First-principles data

## diamond cubic Si (space group Fd-3m), B on Si's site next to interstitial Mn, charge 0, spin 2, about Cs symmetry
HSE06 results
total boron spin population: 0.04 electrons
total manganese spin population: 3.75 electrons
total silicon spin population: 0.21 electrons

## isolated Ca atom on a suspended pristine 1T-TiS2 monolayer
HSE06+rVV10 on r2SCAN+rVV10 geometries results
remark: not checked against measurements
penetration barrier through the sheet from the landing site: 4.22 eV

## Ge(110) with a single hydrogen atom chemisorbed on each first-layer germanium atom, etch step (*Ge)(*GeH)2GeH + HCl(g) → (*Ge)(*GeH)GeHCl + *GeH2 (HCl breaking the Ge-Ge chain bond), 1.36 nm² surface cell
r2SCAN+rVV10 results
remark: not checked against measurements
E_ads = E(surface + reactant) − E(surface) − E(reactant): -0.15 eV
E_rxn (product minus isolated reactants): 0.40 eV

## the aqueous cleavage of the Si-Ge bond of SiH(GeH3)(OH)-GeH3 (a cluster model of SiGe) by OH⁻, 3 further explicit waters, etchant at 1 mol/L, associative path
r2SCAN-D4/SMD//B3LYP-D4 results
remark: this method missed its lab check
Gibbs free energy of the reactant complex relative to the separated reactants at 25 °C: -18.8 kJ/mol
ΔG‡(TS1) vs. separated reactants (Si–O formation + H transfer, 25 °C): 34.8 kJ/mol
Gibbs free energy of the first intermediate (adduct) relative to the separated reactants at 25 °C: 2.0 kJ/mol
Gibbs energy of the Si–Ge cleavage transition state (TS2) at 25 °C measured from the reactants at infinite separation: 15.0 kJ/mol
Gibbs energy of the 2nd intermediate with respect to the infinitely separated reactants at 25 °C (bond ruptured, new group attached to the centre): -28.4 kJ/mol
G_rel of the 3rd TS (H transfer, T = 25 °C, zero at separated reactants): -24.8 kJ/mol